When C8H24Cl4N2Pd (P42/mnm) is calculated with r2SCAN+rVV10, the average electron effective mass is 5.10 m₀. We ran r2SCAN on SrAgScF₆ (P3̄1c) and found that its silver electric field gradient (Vzz) is 3.61 ×10²¹ V/m², its EFG asymmetry parameter η at the Ag site is 0.00, its strontium electric field gradient (Vzz) is 1.44 ×10²¹ V/m², its EFG asymmetry parameter η at the Sr site is 0.00, its abs(CQ) for Sr is 10.6 MHz and its highest NQR transition frequency for Sr is 1.77 MHz. When Eu5Si3O12F (P-1) is calculated with r2SCAN, the magnetic moment per atom is 1.52 μ_B/atom. When BaAg4Al4 (P42/nmc) is calculated with r2SCAN, the bulk modulus is 71 GPa. When lithium cesium chromate (P2₁/c) is calculated with r2SCAN + SOC, the spin-splitting energy ΔE (VB) is 0.00 meV, the valence-band spin-splitting coefficient α is 0.00 eV Å, the CB spin splitting is 0.00 meV and the coefficient α of the linear-in-k spin splitting in the conduction band is 0.00 eV Å. We ran r2SCAN on YPtGa₆ (P4/mmm) and found that its yttrium 4d occupation number per atom is 2.0, its EF-referenced center of mass of the occupied Y 4d partial DOS is -2.79 eV, its platinum 5d occupation number per atom is 8.9, its EF-referenced center of mass of the occupied Pt 5d partial DOS is -4.35 eV, its gallium 4s occupation number per atom is 1.0 and its EF-referenced center of mass of the occupied Ga 4s partial DOS is -7.22 eV. When FeIn₂Te₃Se (P1) is calculated with r2SCAN+rVV10, the normalized first moment of the occupied Te 5s projected density of states about the VBM is -11.19 eV, the tellurium 5p occupation number per atom is 4.4, the normalized first moment of the occupied Te 5p projected density of states about the VBM is -2.59 eV, the selenium 4p occupation number per atom is 4.6 and the normalized first moment of the occupied Se 4p projected density of states about the VBM is -3.10 eV. When Li2ScIrO6 (P21/c) is calculated with r2SCAN, the resistivity × MFP, worst axis is 140 ×10⁻¹⁶ Ω m². We ran r2SCAN on VCrB₂ (Amm2) and found that its theoretical bandgap energy is 0.00 eV. We ran r2SCAN on Ti₉ZnBi₂ (P4/mmm) and found that its dNN(Ti–Ti) is 2.84 angstrom, its shortest Ti–Zn bond length is 2.84 angstrom and its shortest Ti–Bi bond length is 2.90 angstrom. We ran r2SCAN+rVV10 on CdZnTe₂ (R3m) and found that its bulk modulus is 46 GPa. When LaY₃B₂₄ (P4/mmm) is calculated with r2SCAN, the lanthanum 5d density of states at the Fermi energy per eV per lanthanum atom is 0.29, the lanthanum 4f density of states at the Fermi energy per eV per lanthanum atom is 0.16, the yttrium 4d density of states at the Fermi energy per eV per yttrium atom is 0.39 and the boron 2p density of states at the Fermi energy per eV per boron atom is 0.061.